First-principles data

With PBEsol, we obtain for the (100) face of MgSiO$_3$ (magnesium metasilicate) (C2/m) (film thickness 5.2 Å) an average nearest-neighbour interatomic distance of 1.769 Å, a film thickness measured between the outermost atomic centers of 3.926 Å and a shortest interatomic contact of 1.634 Å. Calculations on the (001) surface of CaMoO4 (I41/a) (8.3 Å film) with LDA yield an average nearest-neighbour interatomic distance of 1.858 Å, a film thickness measured between the outermost atomic centers of 7.315 Å and a shortest interatomic contact of 1.742 Å. Calculations on the (11$\bar{2}$0) face of Zn$_2$AsI (P3m1) (film thickness 6.2 Å) with PBEsol yield an average nearest-neighbour interatomic distance of 2.435 Å, a film thickness measured between the outermost atomic centers of 4.676 Å and a shortest interatomic contact of 2.327 Å. Calculations on an ultrathin sheet of NbWS$_4$ (Pmma) (number of layers: 1) with r²SCAN+D3(BJ) yield an average nearest-neighbour interatomic distance of 2.419 Å, an out-of-plane distance between the outermost atoms of 3.124 Å, a length of lattice vector a of 3.263 Å and a unit cell dimension b of 5.664 Å. Calculations on a sheet of MoWTe4 (C2/m) (2 layers) with rev-vdW-DF2 yield an average nearest-neighbour interatomic distance of 2.731 Å, an out-of-plane distance between the outermost atoms of 10.67 Å and an avg. interlayer spacing of 7.034 Å. With PBEsol, we obtain for the (001) face of YNbO$_4$ (yttrium niobate) (P2/c) (film thickness 13.1 Å) an average nearest-neighbour interatomic distance of 1.945 Å, a film thickness measured between the outermost atomic centers of 12.60 Å and a shortest interatomic contact of 1.826 Å. With PBEsol, we obtain for the (110) face of CsKSe (F$\bar{4}$3m) (film thickness 14.2 Å) an average nearest-neighbour interatomic distance of 3.370 Å, a film thickness measured between the outermost atomic centers of 11.96 Å and a shortest interatomic contact of 3.228 Å. With PBE, we obtain for the (10-10) surface of TaNb5N6 (P-62m) (13.3 Å film) an average nearest-neighbour interatomic distance of 2.184 Å, a film thickness measured between the outermost atomic centers of 11.67 Å and a shortest interatomic contact of 2.063 Å. With PBE, we obtain for the (100) surface of marcasite-type RuAs2 (Pnnm) (13.7 Å film) an average nearest-neighbour interatomic distance of 2.430 Å, a film thickness measured between the outermost atomic centers of 12.86 Å and a shortest interatomic contact of 2.373 Å. With PBEsol, we obtain for a (11-20) slab of GaVC₂ (R3m) (slab thickness = 9.9 Å) an average nearest-neighbour interatomic distance of 1.883 Å, a film thickness measured between the outermost atomic centers of 8.366 Å and a shortest interatomic contact of 1.774 Å. With r2SCAN, we obtain for the (010) face of In$_3$NPAs (Cm) (film thickness 4.0 Å) an average nearest-neighbour interatomic distance of 2.232 Å, a film thickness measured between the outermost atomic centers of 3.252 Å and a shortest interatomic contact of 2.067 Å. With PBE, we obtain for the (110) face of ordered Zr$_{0.5}$Ti$_{0.5}$N (P4/mmm) (film thickness 4.5 Å) an average nearest-neighbour interatomic distance of 2.131 Å, a film thickness measured between the outermost atomic centers of 2.271 Å and a shortest interatomic contact of 2.077 Å. With PBE, we obtain for a (100) film of Ag3Sn (about 7 Å thick, with Cu for the outermost Ag) an average nearest-neighbour interatomic distance of 2.714 Å, an out-of-plane distance between the outermost atoms of 4.940 Å and a nearest-neighbour separation between a substitutional atom and the host film of 2.696 Å. Calculations on a (001)-oriented slab of KF (potassium fluoride) (roughly 14 Å in thickness, outermost K sites occupied by Ag) with PBE yield an average nearest-neighbour interatomic distance of 2.548 Å, an out-of-plane distance between the outermost atoms of 10.57 Å and a nearest-neighbour separation between a substitutional atom and the host film of 2.466 Å. With PBE, we obtain for a (010)-oriented slab of NbWMo (thickness ≈ 9 Å, indices referred to the ordered cell, Co substituted for the outermost Mo) an average nearest-neighbour interatomic distance of 2.651 Å, an out-of-plane distance between the outermost atoms of 6.882 Å and a nearest-neighbour separation between a substitutional atom and the host film of 2.513 Å. Calculations on the (11$\bar{2}$0) face of Ca$_2$NCl (calcium nitride chloride) (P$\bar{3}$m1) (film thickness 3.6 Å) with PBE yield an average nearest-neighbour interatomic distance of 2.328 Å, a film thickness measured between the outermost atomic centers of 2.913 Å and a shortest interatomic contact of 2.200 Å.